{"formula": "wurtzite GaN", "sg": "P63mc, hexagonal", "case": "nitrogen on the gallium site (N_Ga), total magnetic moment 1 μB for q = -1 and 2 μB for q = -2", "xc": "HISS + one-dimensional multiphonon theory with HSE06 coupling", "remark": "the spin is unsure; from an extrapolated curve; other routes probably dominate; such values missed their lab check badly, and real capture can be far faster", "direct NMP hole capture cross section, 300 K, charge state -2 [cm²]": 4.4e-22}
{"formula": "beta-Ga2O3", "case": "substitutional nickel on the gallium site (Ni_Ga), at the Ga site with 6 O neighbors (average distance 2.00 Å), spin moment 1 μB in the 0 charge state and 2 μB in the -1 charge state", "xc": "HSE06 + one-dimensional multiphonon theory", "remark": "a lower electronic state was found; the host also self-traps holes; from an extrapolated curve; other routes probably dominate; such values missed their lab check badly, and real capture can be far faster", "direct NMP hole capture cross section, 300 K, charge state -1 [cm²]": 3.8e-15, "direct NMP hole capture cross section, 150 K, charge state -1 [cm²]": 4.5e-15, "direct NMP hole capture cross section, 450 K, charge state -1 [cm²]": 4.4e-15, "C_p (300 K, direct multiphonon capture, defect charge q = -1 before capture) [cm³/s]": 2.3e-08, "thermal activation energy of σ_p near 300 K, hole capture by the defect in charge state -1 [eV]": 0.00}
{"formula": "alpha-quartz SiO2", "sg": "P3221, trigonal", "case": "complex of a hydrogen interstitial and substitutional arsenic on the silicon site (H_i–As_Si), spin magnetic moments of 1 and 0 μB in charge states +1 and 0, respectively, metastable in charge state 0", "xc": "DD-r²SCAN + one-dimensional multiphonon theory with HSE06 coupling", "remark": "one charge is never the lowest (negative U); depends on where the coupling is taken; such values missed their lab check badly, and real capture can be far faster", "direct NMP hole capture cross section, 300 K, charge state 0 [cm²]": 3.7e-22}
{"formula": "ZnGaInO4", "sg": "P2/m, monoclinic", "case": "substitutional silver on the gallium site (Ag_Ga), no cation disorder, net spin moment per supercell 1 μB in charge state -1 and 0 μB in charge state -2", "xc": "DD-r²SCAN + one-dimensional multiphonon theory with HSE06 coupling", "remark": "depends on where the coupling is taken; such values missed their lab check badly, and real capture can be far faster", "σ_n (direct multiphonon, 300 K, q = -1) [cm²]": 7.6e-17}
{"formula": "β-Si3N4", "sg": "P63/m", "case": "interstitial Au, net spin 1 μB at charge 0 and 0 μB at charge -1", "xc": "DD-r²SCAN + one-dimensional multiphonon theory with HSE06 coupling", "remark": "such values missed their lab check badly, and real capture can be far faster", "σ_n (direct multiphonon, 300 K, q = 0) [cm²]": 2.4e-23}
{"formula": "4H-SiC", "case": "nitrogen interstitial (N_i), total magnetic moment 1 μB for q = +2 and 0 μB for q = +1", "xc": "HISS + one-dimensional multiphonon theory with HSE06 coupling", "remark": "such values missed their lab check badly, and real capture can be far faster", "direct NMP hole capture cross section, 300 K, charge state +1 [cm²]": 4.1e-18}
{"formula": "m-HfO2", "case": "tantalum interstitial (Ta_i), total magnetic moment 1 μB for q = +4 and 0 μB for q = +3", "xc": "HISS + one-dimensional multiphonon theory with HSE06 coupling", "remark": "the spin is unsure; an unsure charge correction; other routes probably dominate; such values missed their lab check badly, and real capture can be far faster", "σ_n (direct multiphonon, 300 K, q = +4) [cm²]": 4.9e-24}
{"formula": "diamond cubic Si", "case": "complex of a carbon substitutional and an arsenic substitutional (C_Si–As_Si), total magnetic moment 0 μB for q = +1 and 1 μB for q = 0", "xc": "HSE06 + one-dimensional multiphonon theory", "remark": "the pair isn't bound at some charges; from an extrapolated curve; near or past the s-wave limit, so it only shows fast capture; such values missed their lab check badly, and real capture can be far faster", "σ_n (direct multiphonon, 300 K, q = +1) [cm²]": 3e-13, "σ_n (direct multiphonon, 150 K, q = +1) [cm²]": 7e-13, "σ_n (direct multiphonon, 450 K, q = +1) [cm²]": 1.7e-13, "direct multiphonon rate coefficient for electron capture at room temperature into the defect with initial charge q = +1 [cm³/s]": 6.2e-06, "activation energy of the electron capture cross-section near 300 K, charge state +1 [eV]": -0.03}
{"formula": "wurtzite ZnO", "case": "substitutional nitrogen on the oxygen site (N_O), total magnetic moment 1 μB for q = 0 and 0 μB for q = -1", "xc": "HISS + one-dimensional multiphonon theory with HSE06 coupling", "remark": "this level is far from its measurements; such values missed their lab check badly, and real capture can be far faster", "σ_n (direct multiphonon, 300 K, q = 0) [cm²]": 8.3e-18}
{"formula": "bixbyite In2O3", "case": "indium vacancy (V_In), at the In site with 6 O neighbors (average distance 2.19 Å), spin moment 2 μB in the +1 charge state and 1 μB in the 0 charge state", "xc": "DD-r²SCAN + one-dimensional multiphonon theory with HSE06 coupling", "remark": "the same atoms are lower as another defect; the host also self-traps holes; from an extrapolated curve; such values missed their lab check badly, and real capture can be far faster", "direct NMP hole capture cross section, 300 K, charge state 0 [cm²]": 1.3e-15}